| crystal | system | method | remark | Fermi level, counted upwards from the conduction band minimum, at which the ion takes two electrons and parts into a neutral O vacancy and a distant ion (charge +1) [eV] |
|---|---|---|---|---|
| F_O defect in amorphous InGaZnO₄ with a low mass density of 5.53 g cm⁻³ | O site originally coordinated by Ga (1.90 Å), two Zn (2.02 and 2.12 Å) and In (2.11 Å) | HSE06 | a learned potential made the glass; not checked against measurements; one site in one model; it settled at another place or with other bonds | 0.38 |